interstitial H in non-crystalline In-W oxide of metal ratio In:W = 5:1; r²SCAN (remark: a learned potential made the glass; not checked against measurements; leaves out levels buried in the valence band); standard deviation over sites of the occupied Kohn-Sham defect level, charge -1, hydroxyl beside two trapped electrons: 0.21 eV
a shorted capacitor of tetragonal (P4mm) BaTiO3 (001) between Pt(001) electrodes, 17 cation planes thick, ending in TiO2, fcc Pt strained to fit the film, abrupt single-domain model, with Hf in place of all the outermost cations at its top interface, polarized toward the top interface, reached by spontaneous reversal from the opposite polarity, at the interface that the polarization points away from; r²SCAN+rVV10 (remark: not checked against measurements); number of contacts from film O to electrode Pt, normalized by interface area: 12.7 per nm²; minimum O(film)–Pt(electrode) interatomic distance d_min: 2.11 Å; average contact length d_avg from oxygen in the film to platinum in the electrode: 2.11 Å; number of contacts from film Ti to electrode Pt, normalized by interface area: 25.4 per nm²; minimum Ti(film)–Pt(electrode) interatomic distance d_min: 2.94 Å; average contact length d_avg from titanium in the film to platinum in the electrode: 2.94 Å
indium zinc oxide (amorphous, 5 In per 1 Zn), O atom (bonded to 4 In; 3.61 Å from the defect) at an O vacancy holding two H (charge +2; as one H on metal and a hydroxyl; the missing O was bonded to 2 In and 1 Zn; nearest metals Zn at 1.9 Å, In at 2.3 Å, In at 2.5 Å, Zn at 2.7 Å and In at 3.4 Å); HSE06 on r²SCAN geometries (remark: such values missed their lab check; a learned potential made the glass); ¹⁷O NMR quadrupolar coupling parameter C_Q: -2.94 MHz
4H-SiC, F_i-Si_C pair, C_h site, net magnetic moment 1 μB when the charge is 0 and 0 μB when it is -1; HSE06 (remark: one charge is never the lowest (negative U)); E(0/-) - E_VBM: 1.20 eV; E_CBM - E(0/-): 1.94 eV
hydroxylated monoclinic ZrO2(-111), with 2.3 terminal OH, 2.3 bridging OH and 2.3 H2O per nm², reaction O-H* + AlMe2(OiPr) → O-AlMe(OiPr)* + CH4 (first ligand exchange), 1.33 nm² cell; transition-state theory on rev-vdW-DF2//r²SCAN+rVV10 (remark: r2SCAN+rVV10 missed its lab check on barriers; other bonds change too); log10 k (s⁻¹) for barrier crossing from the adsorbed state, 100 °C: 6.2; log10 k (s⁻¹) for barrier crossing from the adsorbed state, 200 °C: 7.6; log10 k (s⁻¹) for barrier crossing from the adsorbed state, 300 °C: 8.6; log10 k (s⁻¹) for barrier crossing from the adsorbed state, 400 °C: 9.2
hydroxylated monoclinic HfO2(-111), with 2.3 terminal OH and 2.3 bridging OH per nm², N atom (in C9H17N2Zr; bonded to 2 C and Zr, and to Hf of the surface; one of 2 alike) of the adsorbed product of the step O-H* + ZrCp(NMe2)3 → O-Zr(C5H5)(NMe2)2* + HNMe2, coverage 0.76 per nm²; HSE06 ΔSCF on r²SCAN+rVV10 geometries (remark: not checked against measurements; the product may have lower forms); N 1s core-level shift (CLS) vs. gas-phase CpZr(NMe2)3 N bonded to 2 C and Zr, mean of 3 alike atoms: 0.31 eV
Co (P63/mmc), (2-1-10) surface, unreconstructed, terrace ending in a close pair of planes, vicinal to (10-10), lowest-energy edge termination in PBEsol, whose least coordinated atom is Co with 7 neighbours; LDA on rescaled PBEsol geometries (remark: not checked against measurements); γ_surf: 3.25 J m-2 [expt.: Co (phase not stated): mean surface energy 1.95 J/m² (at melting point)]
β-Ga2O3 (C2/m), Zn on Ga's site next to Zr on Ga's site, charge 0, on the Ga site with 6 O at 1.94 to 2.07 Å, atom: Zn with 6 O at 1.99 to 2.29 Å, part of the defect; r²SCAN; ground-state Bader charge of Zn: 1.38 e
elementary step AlHCl* → AlCl* + H* on the Al/Cu-terminated η2-CuAl(001) surface, with cell axes ordered b < c < a; harmonic transition-state theory on RPBE//rev-vdW-DF2; log10 k_fwd (s⁻¹) at 200 °C: 3.2; log10 k_fwd (s⁻¹) at 300 °C: 4.9; log10 k_fwd (s⁻¹) at 400 °C: 6.1; log10 of the reverse rate constant in s⁻¹ at 300 °C, per site at unit coverages: 8.2
3C-SiC (F-43m) with Mn on 3.12% of the C sites (1.5×10²¹ cm⁻³), periodic array of neutral dopants, at the undoped r2SCAN lattice, site symmetry m, no spin-orbit coupling; r²SCAN (remark: not checked against measurements; another form is close in energy, and other methods may prefer it); conduction-band shift ΔE_c relative to the undoped crystal, aligned at the host cores: 0.250 eV; band-unfolding weight of the CBM state: 67 %; CBM weight on Mn: 25 %; minority-spin CBM minus majority-spin CBM: -0.017 eV
bare tetragonal SrTiO3(001), SrO-ended, ordered monolayer of C6H6O (R-OH → RO* + H*, R = phenyl, H* on a surface anion); BEEF-vdW on rev-vdW-DF2 geometries (remark: this kind of calculation missed its lab check); optimal packing density among 2.2, 3.3 and 4.95 (lowest energy per molecule): 2.20 molecules/nm²
a-In–Ga–Zn–O with cation ratio In:Ga:Zn = 1:1:2, O atom (neighbours Ga at 1.84 Å (which has 4 O), Zn at 1.89 Å (4 O), In at 2.12 Å (5 O); 2.64 Å from the defect) at interstitial H (charge -1; as H on metal; nearest metals Zn at 1.7 Å, In at 2.0 Å, In at 2.8 Å, Zn at 3.1 Å and Ga at 3.4 Å); r²SCAN (remark: such values missed their lab check; a learned potential made the glass; usually not the lowest form at this charge); ¹⁷O NMR quadrupolar coupling parameter C_Q: 5.54 MHz; quadrupolar asymmetry parameter η_Q: 0.53
gaseous CuO2, name: copper dioxide; B2GP-PLYP-D3(BJ)//ωB97X-D3(BJ) (remark: this method's mean absolute error is over its lab check's limit; the double hybrid and the other functionals disagree; a ground state's spin is unsure); adiabatic electron affinity E_ea: 4.10 eV
α-cristobalite SiO2(101) with 4.9 F per nm², recoil ejection of Si from the surface, kick along the outward normal to the Si atom, which has 4 Si-O bonds to the surface and lies 2.44 Å below the highest atom, 1.63 nm² cell at 0 K, one trajectory after a recoil of 32.23 eV; r²SCAN molecular dynamics; strongest attractive force pulling the silicon atom back towards the surface: 13.35 eV/Å; Si rise at F_max: 0.54 Å; polar emission angle as the Si comes clear of the surface: 15 °; kinetic energy of Si parallel to the surface at the moment of escape: 0.21 eV; slab kinetic energy as the Si atom clears the surface: 4.95 eV; maximum displacement magnitude among slab atoms when the Si recoil has just cleared the surface: 1.99 Å
niobium nitride Nb4N3 (I4/mmm), H_i, energetically preferred site, H with 6 neighboring Nb, referenced to H2 gas; r²SCAN+rVV10 on rescaled r²SCAN geometries (remark: not checked against measurements); E_sol (no ZPE): -0.52 eV; ZPE-corrected solution energy (ZPE from r2SCAN): -0.50 eV
aluminum nitride AlN, P_N, μ_tot(q = +3) = 1 μB, μ_tot(q = +2) = 0 μB; HSE06 (remark: the same atoms are lower as another defect); ΔQ (+3/+2): 1.36 amu^½ Å; maximum displacement of any atom between the q = +3 and q = +2 geometries: 0.14 Å
NH2/NH-terminated β-Si3N4(10-10) with 4.5 NH2 nm⁻² and 4.5 NH nm⁻², surface Si atom (bonded to 3 N, and to O of the adsorbate; 1.3 Å below the adsorbate-free surface's top heavy atom) beside adsorbed atomic O, adsorption density 0.76 nm⁻²; r²SCAN+rVV10 (remark: at best metastable, as a reacted form is lower; a bond of the surface opens); distance from Si to its nearest bonded N neighbour: 1.71 Å; longest Si–N bond length: 1.73 Å; substrate–adsorbate bond distance d(Si–O): 1.68 Å
lead telluride PbTe (Fm-3m), cleavage on the (111) plane; r²SCAN (remark: this method missed its lab check; may depend on the slab's thickness; leaves out plastic flow and lattice trapping); Griffith fracture toughness K_Ic (min. over crack front orientations): 0.204 MPa m^0.5; highest mode-I Griffith critical stress intensity K_G among all crack-front directions: 0.206 MPa m^0.5
pristine TiN(100), surface Ti atom (bonded to 5 N, and to C of the adsorbate; 0.1 Å below the adsorbate-free surface's top heavy atom; one of 4 alike) beside reacted CF (split into C (on N and Ti) and F (on Ti)), adsorption density 0.86 nm⁻²; r²SCAN ΔSCF on r²SCAN+rVV10 geometries (remark: its lab check passed, but had no case like this; its calibration, in a metal, may not carry over; other products may be lower); Ti 2p3/2 core-level binding energy relative to E_F (calibrated against one experimental peak): 454.89 eV
aluminum antimonide AlSb, C_Al, q = -1, no scattering by free electrons or holes; r²SCAN + T-matrix and Boltzmann transport (remark: this method missed its lab check on dopants that give free carriers; the defect's scattering is probably a little low); defect concentration n_d that lowers κ_L by 10% at 300 K: 9e+18 cm^-3; defect concentration n_d that lowers κ_L by 50% at 300 K: 1e+20 cm^-3
a-In–Ga–Zn–O with cation ratio In:Ga:Zn = 2:3:1, In atom (bonded to 6 O; 3.44 Å from the defect) at an O vacancy with one H 5.5 Å away (charge +1; as H on metal; the missing O was bonded to 1 In and 2 Ga; the metals nearest to the vacant site are Ga at 1.8 Å, Ga at 2.1 Å, In at 2.3 Å, Ga at 2.8 Å and Ga at 3.3 Å); r²SCAN (remark: not checked against measurements; a learned potential made the glass; without the cell's charged background, about 0.2 eV higher per unit of positive charge; with the core hole its sign may differ); initial-state In 1s binding energy relative to the average for indium in the defect-free film: -0.25 eV; In 1s BE shift (initial state only, same atom, defective minus pristine): -0.02 eV
pristine InP(110), Si atom (bonded to N and 3 C; one of 2 alike) of intact adsorbed SiMe3(NHSiMe3), adsorption density 0.68 nm⁻²; HSE06 ΔSCF on r²SCAN+rVV10 geometries (remark: its lab check passed, but had no case like this); binding energy E_b of the silicon 2p3/2 level with respect to the vacuum level of the surface without adsorbates (calibrated to one measured line): 106.08 eV
amorphous InGaZnO4 quenched at 270 K/ps, H atom (of a hydroxyl; nearest O at 0.974 and 2.05 Å; its O has In at 2.15 Å (which has 5 O), Zn at 2.30 Å (5 O), In at 2.42 Å (5 O)) at interstitial H (charge +1; as a hydroxyl; nearest metals Zn at 2.6 Å, In at 2.6 Å, In at 2.7 Å, Zn at 2.9 Å and Ga at 3.2 Å); HSE06 on r²SCAN geometries (remark: such values missed their lab check, which had only other elements; a learned potential made the glass; includes a lasting rearrangement of the glass); ²H quadrupole coupling C_Q (eQV_zz/h): 0.275 MHz; quadrupolar asymmetry parameter η_Q: 0.06
the reaction MoCp2Cl2* → MoCp2Cl* + Cl* on Mo(110) precovered with 11.4 O per nm², 1.75 nm² cell; harmonic transition-state theory on rev-vdW-DF2 (remark: this method missed its lab check on clean surfaces' barriers; the layer has a lower arrangement that the search missed; the barrier may be far too high, as the path may not begin at the reactant's lowest pose; the layer rearranges into a higher form than its reference, and a lower one may exist; no saddle was found on the path; may be too fast, as any rise to the separated fragments isn't counted); log10 k_fwd (s⁻¹) at 200 °C: 7.4; log10 k_fwd (s⁻¹) at 300 °C: 8.6; log10 k_fwd (s⁻¹) at 400 °C: 9.5